## vacuum-separated HfO2 (-111) slab containing 5 cation layers and constructed from the monoclinic structure (space group P21/c), 1 O replaced by 2 Cl apiece on each surface per 44 Å² cell
PBEsol on r²SCAN+rVV10 geometries results
remark: not checked against measurements
surface energy (mean of both faces, relative to the crystal and free HCl and H2O at 0 K): 0.5 J m-2
relative energy ΔE with the bulk m-phase (P21/c) and isolated HCl and H2O at 0 K as reference states: 129.7 meV per cation
substitution energy per O replaced with 2 Cl, relative to the clean slab, with HCl as reactant and H2O as by-product (negative if exothermic): -1.907 eV
unsigned vacuum potential jump ΔV_vac between opposite faces: 0.00 eV

## a free-standing (100) film of 8 cation layers cut from polar orthorhombic (Pca21) ZrO2, polar axis c, with 2 × (O replaced by 2 F) on each face per 26 Å² cell
r²SCAN+rVV10 results
remark: not checked against measurements
surface energy (mean of both faces, relative to the crystal and free HF and H2O at 0 K): -1.1 J m-2
relative energy ΔE with the bulk m-phase (P21/c) and isolated HF and H2O at 0 K as reference states: -185.9 meV per cation
parent bulk phase energy with the monoclinic (P21/c) bulk set to zero: 34.8 meV per cation
substitution energy per O replaced with 2 F, relative to the clean slab, with HF as reactant and H2O as by-product (negative if exothermic): -2.308 eV
unsigned vacuum potential jump ΔV_vac between opposite faces: 0.00 eV
change in ionization potential relative to the bare film (from the bulk VBM, averaged over both surfaces): 1.59 eV